PBE predicts that a neutral Ba vacancy (site 1 of 2) in Ba2Sr2MoRuO8 in Amm2 (28-atom cell) has a net spin moment of the cell of 2 μB and a largest spin moment on one atom of 0.655 μB.

PBEsol predicts that a neutral vacancy on the aluminum sublattice in luzonite Al₀.₂₅Ga₀.₇₅As (64 atoms per supercell, pure elements as reference) (remark: doubtful) has a defect formation energy of 3.43 eV.

PBEsol gives the (100) surface of MoFeAl in I4mm (5.7 Å film) (remark: doubtful) a mean distance to the nearest neighbour of 2.415 Å, a distance between the film's outermost nuclei of 4.384 Å and a shortest distance between two atoms of 2.336 Å.

LDA gives ZrN in I4/mmm ((001) biaxial strain, ε_∥ = -3%) a density of states within about 0.4 eV of the Fermi level of 0.298 states/eV per atom.

r2SCAN predicts that BaAlGe in P-6m2 has a density of states within about 0.4 eV of the Fermi level of 0.485 states/eV per atom.

PBE predicts that a (110) slab of HfBiZn in P4/mmm (6.8 Å thin film) (remark: doubtful: the cells may differ in a second way, such as a distortion that only some of them made, so their differences needn't come from the stated change) has a work function of 4.14 eV.

PBE gives a (001) slab of MgO (17.0 Å thin film) a mean distance to the nearest neighbour of 2.119 Å, a distance between the film's outermost nuclei of 14.93 Å and a shortest distance between two atoms of 2.105 Å.

rev-vdW-DF2 predicts that GeSb2Se4 in R3m (remark: doubtful: the gap is so narrow that the bands may be inverted) has a hole mass (harmonic mean over directions) of 0.146 m_e.

r2SCAN gives a gallium atom occupying a germanium lattice site in ThGeSe in I4/mmm (1 out of 10) (remark: doubtful) a substitution energy of 0.52 eV.

SCAN gives In₃PAs₂ in Imm2 (remark: doubtful: the gap is so narrow that the bands may be inverted) a hole mass (harmonic mean over directions) of 0.053 m_e.

PBE+D3(BJ) predicts that a sheet of WSSe in P-3m1 (4 layers) has a mean distance to the nearest neighbour of 2.453 Å, a height between the outermost atoms of 22.05 Å and a mean spacing of the layers of 6.282 Å.

AM05 predicts that a (101) slab of Nb₄CoSi in P4/mcc (5.8 Å thin film) (remark: doubtful: it includes the strain energy of another functional's geometry) has a surface energy of 2.83 J/m2.